* AgCuTl2S4 (space group I-42m), +3.6% biaxial strain in the (001) plane: PET-MAD-S 1.6 (machine-learned potential) softest optical mode frequency at q = 0 (negative if unstable) 47.57 cm⁻¹
* orthorhombic Ge1 S2 (space group No. 58): PBEsol softest optical mode frequency at q = 0 (negative if unstable) -104.2 cm⁻¹
* Pd5Cd (space group P4/mmm): PBEsol softest optical mode frequency at q = 0 (negative if unstable) 71.90 cm⁻¹
* Rh3PdGa2 (space group P-3m1): PET-OMat-S (machine-learned potential) softest optical mode frequency at q = 0 (negative if unstable) 96.82 cm⁻¹
* tetragonal Ag2 Ba1 Pt1 Si1 (space group No. 107): PET-OMAD-S (machine-learned potential) softest optical mode frequency at q = 0 (negative if unstable) 73.05 cm⁻¹
* trigonal ordered In0.25Al0.75As (space group No. 156): PBEsol softest optical mode frequency at q = 0 (negative if unstable) 42.14 cm⁻¹
* MnP-type VS, shear strain of +0.75% between the [001] and [100] directions: r2SCAN softest optical mode frequency at q = 0 (negative if unstable) 120.5 cm⁻¹
* orthorhombic Ag3 Sb1 (space group No. 59), +1.5% isotropic strain within the (010) plane: r2SCAN softest optical mode frequency at q = 0 (negative if unstable) 44.55 cm⁻¹
* monoclinic As1 Na2 O4 Y1 (space group No. 10): r2SCAN softest optical mode frequency at q = 0 (negative if unstable) -312.7 cm⁻¹, relative permittivity εr (electronic contribution, averaged over directions) 4.512, orientationally averaged refractive index in the long-wavelength limit 2.124
* LaYRu2Co2B4 (space group C222), +1.5% uniaxial strain along [100]: CHGNet 0.3.0 (machine-learned potential) softest optical mode frequency at q = 0 (negative if unstable) 36.91 cm⁻¹
* tetragonal Al2 Co3 W1 (space group No. 123), under biaxial strain of +1.5% in the (001) plane, other dimensions fixed: r2SCAN softest optical mode frequency at q = 0 (negative if unstable) 121.0 cm⁻¹
* orthorhombic Cd1 Hg2 S1 Te2 (space group No. 21): PET-OMAD-S (machine-learned potential) softest optical mode frequency at q = 0 (negative if unstable) -31.23 cm⁻¹
* tetragonal Ag8 Pd1 (space group No. 139): r2SCAN softest optical mode frequency at q = 0 (negative if unstable) 91.95 cm⁻¹
* GaAl3AsSb3 (space group P3m1), +2.4% uniaxial strain along [0001], other dimensions held: PET-OMAD-S (machine-learned potential) softest optical mode frequency at q = 0 (negative if unstable) 42.83 cm⁻¹
* SrCoF6 (space group R-3m): r2SCAN softest optical mode frequency at q = 0 (negative if unstable) -48.40 cm⁻¹
* monoclinic Ag1 Au2 In2 Ni1 (space group No. 5), +2% isotropic strain within the (010) plane: PET-OMat-S (machine-learned potential) softest optical mode frequency at q = 0 (negative if unstable) 31.78 cm⁻¹
* orthorhombic Ba1 O7 Te2 Zn1 (space group No. 40), -2% isotropic strain within the (001) plane: MACE-MPA-0 (machine-learned potential) softest optical mode frequency at q = 0 (negative if unstable) 40.37 cm⁻¹
* rhombohedral ordered Ta0.6Nb0.4 (space group No. 166), at the lattice parameters of Ta3Mo2: PET-OMat-S (machine-learned potential) softest optical mode frequency at q = 0 (negative if unstable) 114.2 cm⁻¹
* trigonal B4 P3 Sb1 (space group No. 156), ε_[1-100] = +0.5%, uniaxial: GFN1-xTB (tight binding) softest optical mode frequency at q = 0 (negative if unstable) 88.73 cm⁻¹
* monoclinic Fe3 Ni2 (space group No. 12): EAM (force field) softest optical mode frequency at q = 0 (negative if unstable) 93.84 cm⁻¹
* cubic Hf1 In1 Rh1 Ru1 (space group No. 216): LDA softest optical mode frequency at q = 0 (negative if unstable) 156.1 cm⁻¹
* tetragonal Ge4 Sc1 V4 Zr3 (space group No. 107): PBEsol softest optical mode frequency at q = 0 (negative if unstable) 120.3 cm⁻¹
* rhombohedral Co3 Ge1 Sr2 (space group No. 166): MACE-MPA-0 (machine-learned potential) softest optical mode frequency at q = 0 (negative if unstable) -86.13 cm⁻¹
* MoHf2S6 (space group R-3): rVV10 softest optical mode frequency at q = 0 (negative if unstable) 60.23 cm⁻¹